The initial uptake of MoCl5 after the inhibitor (dimethylamino)trimethylsilane (100 Pa; a full layer wherever it stays) on bare Mo(110) versus bare amorphous HfO2 (p_precursor = 10 Pa) was studied in transition-state theory on optB88-vdW//r²SCAN+rVV10 (no better than guessing on published processes) (remark: r2SCAN+rVV10 missed its lab check on sticking probabilities; first steps on ideal surfaces, not a film's selectivity; one patch of a glass that a learned potential made; this approach missed its lab check on selectivity; uptake on Mo(110) may be too high; uptake on bare HfO2 may be too high), where its log10 of the uptake rate on Mo(110) over that on bare HfO2 (250 °C) equals 0.0, its log10 of the uptake rate on Mo(110) over that on bare HfO2 (400 °C) equals 0.0 and its log10 of the uptake rate on Mo(110) over that on bare HfO2 (550 °C) equals 0.0.